Computed values

r²SCAN run on Ge₂NbSi₆Ti₂Zr (C2) finished: mean distance from the Nb site to its 10 nearest neighbours = 2.728 Å